DFT results

According to binary-encounter-Bethe (BEB) theory on Hartree-Fock orbitals with an ωB97M-V threshold, gaseous SnCl3(dmae) (name: trichloro(2-dimethylaminoethoxo)tin) (remark: not checked against measurements) has a total electron-impact ionization cross section at 12 eV of 0.291 Å², a total electron-impact ionization cross section at 15 eV of 2.51 Å², a total electron-impact ionization cross section at 20 eV of 7.86 Å², a total electron-impact ionization cross section at 30 eV of 16.1 Å², a total electron-impact ionization cross section at 50 eV of 23.3 Å² and a total electron-impact ionization cross section at 70 eV of 25.0 Å².
According to binary-encounter-Bethe (BEB) theory on Hartree-Fock orbitals with an ωB97M-V threshold, gaseous NbO(OMe)3 (name: trimethoxooxoniobium) (remark: not checked against measurements; Hartree-Fock's electronic state may differ from DFT's) has a total electron-impact ionization cross section at 12 eV of 0.152 Å², a total electron-impact ionization cross section at 15 eV of 1.27 Å², a total electron-impact ionization cross section at 20 eV of 4.42 Å², a total electron-impact ionization cross section at 30 eV of 10.0 Å², a total electron-impact ionization cross section at 50 eV of 15.3 Å² and a total electron-impact ionization cross section at 70 eV of 17.1 Å².
According to binary-encounter-Bethe (BEB) theory on Hartree-Fock orbitals with an ωB97M-V threshold, gaseous ScHCl2 (name: dichlorohydridoscandium) (remark: not checked against measurements; Hartree-Fock's electronic state may differ from DFT's) has a total electron-impact ionization cross section at 12 eV of 0.147 Å², a total electron-impact ionization cross section at 15 eV of 1.46 Å², a total electron-impact ionization cross section at 20 eV of 4.17 Å², a total electron-impact ionization cross section at 30 eV of 7.34 Å², a total electron-impact ionization cross section at 50 eV of 9.63 Å² and a total electron-impact ionization cross section at 70 eV of 10.0 Å².
According to binary-encounter-Bethe (BEB) theory on Hartree-Fock orbitals with an ωB97M-V threshold, gaseous Si(OMe)3(O2CH) (name: (formato)trimethoxysilane) (remark: not checked against measurements) has a total electron-impact ionization cross section at 12 eV of 0.106 Å², a total electron-impact ionization cross section at 15 eV of 1.05 Å², a total electron-impact ionization cross section at 20 eV of 4.10 Å², a total electron-impact ionization cross section at 30 eV of 10.2 Å², a total electron-impact ionization cross section at 50 eV of 16.2 Å² and a total electron-impact ionization cross section at 70 eV of 18.3 Å².
According to binary-encounter-Bethe (BEB) theory on Hartree-Fock orbitals with an ωB97M-V threshold, gaseous SiOFBr (name: bromofluorooxosilicon) (remark: not checked against measurements) has a total electron-impact ionization cross section at 12 eV of 0.0505 Å², a total electron-impact ionization cross section at 15 eV of 0.655 Å², a total electron-impact ionization cross section at 20 eV of 2.25 Å², a total electron-impact ionization cross section at 30 eV of 4.81 Å², a total electron-impact ionization cross section at 50 eV of 7.17 Å² and a total electron-impact ionization cross section at 70 eV of 7.86 Å².
At the binary-encounter-Bethe (BEB) theory on Hartree-Fock orbitals with an ωB97M-V threshold level, gaseous YCl3(NH3) (name: amminetrichloroyttrium) (remark: not checked against measurements; Hartree-Fock's electronic state may differ from DFT's) shows a total electron-impact ionization cross section at 12 eV of 0.125 Å², a total electron-impact ionization cross section at 15 eV of 2.46 Å², a total electron-impact ionization cross section at 20 eV of 6.38 Å², a total electron-impact ionization cross section at 30 eV of 11.4 Å², a total electron-impact ionization cross section at 50 eV of 15.3 Å² and a total electron-impact ionization cross section at 70 eV of 16.1 Å².
According to binary-encounter-Bethe (BEB) theory on Hartree-Fock orbitals with an ωB97M-V threshold, gaseous CoHF (name: fluorohydridocobalt) (remark: not checked against measurements; Hartree-Fock's electronic state may differ from DFT's) has a total electron-impact ionization cross section at 12 eV of 0.0511 Å², a total electron-impact ionization cross section at 15 eV of 0.390 Å², a total electron-impact ionization cross section at 20 eV of 1.23 Å², a total electron-impact ionization cross section at 30 eV of 2.58 Å², a total electron-impact ionization cross section at 50 eV of 3.80 Å² and a total electron-impact ionization cross section at 70 eV of 4.24 Å².
At the binary-encounter-Bethe (BEB) theory on Hartree-Fock orbitals with an ωB97M-V threshold level, gaseous B(OMe)3 (name: trimethoxyborane) (remark: not checked against measurements) shows a total electron-impact ionization cross section at 12 eV of 0.254 Å², a total electron-impact ionization cross section at 15 eV of 1.11 Å², a total electron-impact ionization cross section at 20 eV of 3.59 Å², a total electron-impact ionization cross section at 30 eV of 8.21 Å², a total electron-impact ionization cross section at 50 eV of 12.6 Å² and a total electron-impact ionization cross section at 70 eV of 14.0 Å².
According to binary-encounter-Bethe (BEB) theory on Hartree-Fock orbitals with an ωB97M-V threshold, gaseous AlH2(OtBu) (name: (tert-butoxo)dihydridoaluminium) (remark: not checked against measurements) has a total electron-impact ionization cross section at 12 eV of 0.303 Å², a total electron-impact ionization cross section at 15 eV of 1.49 Å², a total electron-impact ionization cross section at 20 eV of 4.93 Å², a total electron-impact ionization cross section at 30 eV of 10.1 Å², a total electron-impact ionization cross section at 50 eV of 14.3 Å² and a total electron-impact ionization cross section at 70 eV of 15.3 Å².
According to binary-encounter-Bethe (BEB) theory on Hartree-Fock orbitals with an ωB97M-V threshold, gaseous ZrCl(OH)3 (name: chlorotrihydroxozirconium) (remark: not checked against measurements; Hartree-Fock's electronic state may differ from DFT's) has a total electron-impact ionization cross section at 12 eV of 0.217 Å², a total electron-impact ionization cross section at 15 eV of 1.31 Å², a total electron-impact ionization cross section at 20 eV of 3.91 Å², a total electron-impact ionization cross section at 30 eV of 7.70 Å², a total electron-impact ionization cross section at 50 eV of 11.0 Å² and a total electron-impact ionization cross section at 70 eV of 12.1 Å².
According to binary-encounter-Bethe (BEB) theory on Hartree-Fock orbitals with an ωB97M-V threshold, gaseous SiF4(py) (name: tetrafluoro(pyridine)silicon) (remark: not checked against measurements) has a total electron-impact ionization cross section at 12 eV of 0.191 Å², a total electron-impact ionization cross section at 15 eV of 0.881 Å², a total electron-impact ionization cross section at 20 eV of 2.96 Å², a total electron-impact ionization cross section at 30 eV of 8.08 Å², a total electron-impact ionization cross section at 50 eV of 13.5 Å² and a total electron-impact ionization cross section at 70 eV of 15.5 Å².
According to binary-encounter-Bethe (BEB) theory on Hartree-Fock orbitals with an ωB97M-V threshold, gaseous CoCl2(NH2) (name: amidodichlorocobalt) (remark: not checked against measurements; Hartree-Fock's electronic state may differ from DFT's) has a total electron-impact ionization cross section at 12 eV of 0.108 Å², a total electron-impact ionization cross section at 15 eV of 1.18 Å², a total electron-impact ionization cross section at 20 eV of 3.74 Å², a total electron-impact ionization cross section at 30 eV of 7.24 Å², a total electron-impact ionization cross section at 50 eV of 10.3 Å² and a total electron-impact ionization cross section at 70 eV of 11.0 Å².